First-principles data

formula	symmetry	case	functional	remark	result	measured
GeSi13	Cm	P at the Si position (P(Si)) (site 7 of 7), 1-in-65 replacement	r²SCAN	-	substitution energy E_sub 0.36 eV	-
Gd2Au2Sn	P4/mbm	-	HSE06	-	average DOS within approximately ±0.2 eV of the Fermi level 0.364 states/eV per atom; spin polarization near E_F -3.33 %; maximum spin magnetic moment on a single atom 7.121 μ_B	-
Ti2Rh (001)	I4/mmm	film thickness 14.5 Å	r2SCAN+D3(BJ)-ATM	-	γ_surf 3.10 J/m²	-
MgPb6S7	C2/m	-	HSEsol	-	calculated minimum direct band gap 1.263 eV; harmonic mean of the directional hole effective masses 0.269 m0	-
Ru3NiAl4	I4/mmm	neutral Ru antisite on the Ni site (Ru(Ni)), supercell size: 32 atoms	PBEsol	-	average DOS within approximately ±0.4 eV of the Fermi level 0.550 states/eV per atom	-
TaW2Mo2	R-3m	(0001) surface, 9.1 Å film	HSE06	doubtful: it includes the strain energy of another functional's geometry	γ_surf 3.38 J/m²	-
ordered NbGa1.5Al1.5	P-4m2	neutral Ga antisite on the Al site (Ga(Al)) (next to 4 Al, 4 Ga and 4 Nb), pure-element reservoirs, 32-atom supercell	PET-OMat-S+D3(BJ) (machine-learned potential)	-	energy of formation 0.20 eV	-
Fe5Si3	P6_3/mcm	-	r²SCAN	-	maximum spin magnetic moment on a single atom 2.326 μ_B	ordered moment = 1.55 μB (Mn5Si3 type, for Fe, other of two inequivalent Fe sites)
Ti4Co7Ge6	Im-3m	As at the Co position (As(Co)) (6-fold site), 1-in-14 replacement	LDA	doubtful	cell spin magnetic moment 0.029 μ_B	-
ScHf3C2S2 (11-20)	P3m1	film thickness 8.4 Å	HSE06	doubtful: it includes the strain energy of another functional's geometry	γ_surf 2.38 J/m²	-
Zr2Cu2Si2AsP	P4mm	-	PBEsol	-	average DOS within approximately ±0.4 eV of the Fermi level 0.207 states/eV per atom	-
TiNbCo6	Fm-3m	neutral Nb vacancy, 32-atom cell, from the pure elements	PBEsol	doubtful: the cells may be in different spin or electronic states, so their differences needn't come from the stated change	energy of formation 3.88 eV	-
Sr4ZnCdGe4O2S12	P-4	-	r²SCAN	-	calculated energy gap 2.94 eV	-
ordered WSe0.5Te1.5	P2/m	-	rVV10	-	wavenumber of the lowest-lying optical phonon at the Brillouin zone centre (negative if imaginary) 19.53 1/cm	-
dimagnesium silicate	P-3m1	Cr at the Si position (Cr(Si)), 1-in-6 replacement	HSE06	doubtful: it includes the strain energy of another functional's geometry	substitution energy E_sub 3.60 eV	-
Mg3Pd (11-20)	P6_3/mmc	film thickness 9.2 Å	PBEsol	-	γ_surf 0.95 J/m²	-
Ta3WMo2 (101)	P4/mmm	film thickness 9.1 Å	PBEsol	-	calculated energy gap 0.00 eV	-
KRhTe2	P-3m1	-	HISS	-	calculated widest gap in the density of states around E_F 1.176 eV; calculated highest occupied to lowest unoccupied eigenvalue gap 1.176 eV	-
Li2InAlSe4	I-42m	neutral In-site vacancy (V(In)), pure-element reservoirs, 40-atom supercell	r²SCAN	-	energy of formation 4.88 eV	-
Mn3Rh	-	(111) film, about 8 Å thick, with Fe for the outermost Mn	HSE06	-	calculated energy gap 0.00 eV	-
TiMoSe3Te	P3m1	As at the Se position (As(Se)) (site 2 of 3), 1-in-12 replacement	LDA	doubtful: it includes the strain energy of another functional's geometry	substitution energy E_sub 1.29 eV	-
Sc3Cu	Pnma	(010) surface, 4.3 Å film	r2SCAN+D3(BJ)-ATM	-	work function 3.06 eV	-
Al5N4P	I-4m2	neutral P antisite on the N site (P(N)) (site 1 of 2), pure-element reservoirs, 50-atom supercell	PET-OMat-S (machine-learned potential)	-	energy of formation 2.52 eV	-
CaY2Se4	P2/m	neutral interstitial Ca (Ca(i)), supercell size: 28 atoms	SOGGA11-X	doubtful	cell spin magnetic moment 0.000 μ_B	-
EuCdSn (10-10)	P6_3mc	film thickness 4.2 Å	r²SCAN	-	spin polarization near E_F 69.46 %; maximum spin magnetic moment on a single atom 6.555 μ_B	-
MoCoGa	I4mm	neutral Ga-site vacancy (V(Ga)), supercell size: 27 atoms	PBEsol	doubtful	cell spin magnetic moment 0.000 μ_B	-
Sc3P2Bi	P6_3/mmc	neutral Sc-site vacancy (V(Sc)) (3-fold site), supercell size: 36 atoms	PBEsol	-	average DOS within approximately ±0.4 eV of the Fermi level 0.343 states/eV per atom	-
Sn7Si5	Pm	-	r2SCAN0	-	calculated widest gap in the density of states around E_F 1.378 eV; calculated highest occupied to lowest unoccupied eigenvalue gap 1.378 eV	-
In4P2AsSb	P3m1	neutral In-site vacancy (V(In)) (next to 3 P and 1 Sb), pure-element reservoirs, 32-atom supercell	r²SCAN	doubtful	energy of formation 3.43 eV	-
SrLa3Ti4O12	Pmm2	neutral La vacancy (site 1 of 3), 40-atom cell	PBEsol	-	average DOS within approximately ±0.4 eV of the Fermi level 0.268 states/eV per atom	-
Cu6TaVTe8	P-4m2	neutral Ta antisite on the Te site (Ta(Te)) (next to 3 Cu and 1 Ta), pure-element reservoirs, 32-atom supercell	r²SCAN	doubtful: it includes the strain energy of another functional's geometry	energy of formation 5.17 eV	-
Pd6Zn2B (111)	Fm-3m	film thickness 18.3 Å	HSE06	-	calculated energy gap 0.00 eV	-